Relaxed structures from a DFT study of C on O's site next to Si on Hf's site in HfO2 (Pca21); on the O site with 4 Hf at a mean 2.18 Å

They can include metastable forms, forms that only their symmetry keeps from distorting, and reference structures, such as a clean host or a free molecule. Many lattices were held, and may come from another functional. Learned potentials proposed many of the starting structures, and made any amorphous part.

A supercell with the defect (1 C, 47 Hf, 95 O and 1 Si atoms, charge +1, net moment 1 μB), relaxed in HSE06:
144
Lattice="-5.2461 -10.0602 5.0588 -5.2461 5.0301 -10.1176 5.2461 -5.0301 -10.1176" pbc="T T T"
Si -0.309 -1.812 -17.522
O -1.392 -4.833 -16.434
O -1.479 0.241 -16.359
O -0.662 -2.208 -15.948
Hf -2.443 -6.192 -15.169
Hf -2.49 -1.121 -15.174
Hf 0.213 -3.925 -15.141
O -3.824 -5.181 -13.921
O -1.188 -4.838 -13.901
O -3.836 -0.177 -13.907
O -1.218 0.191 -13.895
O -4.511 -7.817 -13.392
O -1.897 -7.148 -13.373
O 0.731 -2.857 -13.383
O -4.534 -2.843 -13.363
O -1.901 -2.185 -13.415
Hf -5.434 -6.168 -12.654
Hf -0.194 -1.19 -12.669
Hf -2.729 -8.785 -12.597
Hf -0.153 -6.194 -12.624
Hf 2.455 -3.867 -12.63
Hf -2.788 -3.849 -12.639
Hf -2.797 1.182 -12.626
C -4.378 -10.448 -12.41
O -1.473 -9.929 -11.374
O -4.019 -5.23 -11.381
O 1.233 -5.209 -11.366
O -1.401 -4.856 -11.378
O 3.849 -4.858 -11.42
O -4.035 -0.191 -11.384
O -1.407 0.182 -11.378
O -0.747 -7.244 -10.873
O -0.715 -2.181 -10.867
O -3.354 -7.955 -10.818
O -5.953 -7.162 -10.828
O -3.328 -2.862 -10.841
O 1.918 -2.849 -10.846
O -5.948 -2.155 -10.819
O -3.342 2.158 -10.777
Hf -5.154 -8.89 -10.197
Hf -2.362 -11.329 -10.077
Hf 0.194 -8.87 -10.096
Hf -2.46 -6.204 -10.11
Hf 2.838 -6.126 -10.081
Hf -5.076 -3.856 -10.113
Hf 0.174 -3.849 -10.102
Hf -2.45 -1.175 -10.11
Hf -5.097 1.145 -10.128
O -3.862 -10.263 -9.089
O 3.87 -4.649 -8.951
O -1.198 -9.888 -8.852
O -3.841 -5.227 -8.852
O -1.235 -4.85 -8.862
O -3.842 -0.177 -8.854
O -1.208 0.183 -8.857
O 1.367 -5.255 -8.832
O -6.453 -4.84 -8.848
O -6.488 0.199 -8.847
O -1.887 -12.242 -8.298
O -4.56 -7.913 -8.34
O 0.752 -7.878 -8.301
O -7.172 -7.194 -8.29
O -1.9 -7.223 -8.329
O -4.535 -2.855 -8.305
O 0.709 -2.859 -8.322
O -7.162 -2.17 -8.296
O -1.912 -2.172 -8.311
O 3.464 -7.122 -8.162
O -4.642 2.075 -8.182
Hf -2.819 -8.901 -7.652
Hf -0.154 -11.227 -7.568
Hf 2.422 -8.914 -7.563
Hf -5.416 -6.214 -7.598
Hf -0.18 -6.187 -7.577
Hf -2.801 -3.859 -7.581
Hf 2.474 -3.865 -7.591
Hf -5.421 -1.178 -7.581
Hf -0.166 -1.181 -7.589
Hf -2.768 1.142 -7.571
Hf -8.039 -3.847 -7.542
O -4.024 -10.254 -6.416
O 1.232 -10.224 -6.329
O -1.41 -9.866 -6.342
O -4.037 -5.224 -6.324
O 1.191 -5.198 -6.314
O -6.644 -4.848 -6.316
O -1.418 -4.845 -6.328
O -4.009 -0.218 -6.311
O -1.399 0.18 -6.326
O -9.271 -5.219 -6.202
O -0.708 -12.223 -5.773
O -3.338 -7.891 -5.826
O 1.927 -7.868 -5.791
O -5.975 -7.207 -5.774
O -0.707 -7.188 -5.768
O -3.321 -2.873 -5.764
O -8.57 -2.838 -5.769
O -5.946 -2.168 -5.776
O -0.71 -2.171 -5.784
O -3.315 2.149 -5.767
O 1.898 -2.83 -5.745
Hf -2.448 -11.222 -5.06
Hf -5.061 -8.899 -5.084
Hf 0.174 -8.859 -5.051
Hf -2.46 -6.206 -5.057
Hf -5.064 -3.859 -5.054
Hf 0.125 -13.877 -4.993
Hf -7.659 -6.227 -5.042
Hf 0.173 -3.841 -5.04
Hf -2.424 -1.193 -5.046
O -3.848 -10.236 -3.833
O -1.216 -9.841 -3.81
O -3.839 -5.213 -3.786
O -6.457 -4.838 -3.79
O -1.22 -4.84 -3.791
O -3.825 -0.198 -3.782
O -1.203 0.178 -3.798
O -9.071 -5.201 -3.59
O -4.542 -7.879 -3.278
O -1.939 -12.159 -3.212
O -7.187 -7.211 -3.241
O -1.922 -7.197 -3.244
O -4.536 -2.854 -3.234
O 0.698 -2.869 -3.201
O -1.9 -2.168 -3.229
Hf -2.801 -8.881 -2.533
Hf -5.416 -6.205 -2.53
Hf -0.184 -6.202 -2.524
Hf -2.8 -3.841 -2.507
Hf -0.161 -1.17 -2.485
O -4.024 -10.247 -1.266
O -1.402 -9.841 -1.268
O -4.054 -5.2 -1.257
O -1.411 -4.838 -1.256
O -3.322 -7.891 -0.722
O -5.911 -7.239 -0.731
O -3.315 -2.842 -0.671
O -0.709 -2.169 -0.667
Hf -2.452 -11.222 0.01
Hf -5.048 -8.911 0.024
Hf -2.453 -6.215 0.012
O -3.833 -10.256 1.313
O -3.844 -5.231 1.274
O -4.531 -7.891 1.822
